* trigonal InAl2N3 [P3m1], neutral indium vacancy (site 2 of 2), supercell size: 36 atoms, reference: pure elements: DFT-PBEsol E_f 5.3 eV
* triclinic Sn6Ge5Si [P1], neutral interstitial hydrogen atom, supercell size: 24 atoms, reference: pure elements: DFT-PBE E_f 1.0 eV
* AlIn2GaO6 [P-6m2], neutral O vacancy (next to 1 Ga and 3 In), 40-atom cell, from the pure elements: DFT-PBE E_f 4.1 eV
* HfPtSi [Pnma], neutral Si-on-Pt antisite, 24-atom cell, from the pure elements: DFT-PBE E_f 2.4 eV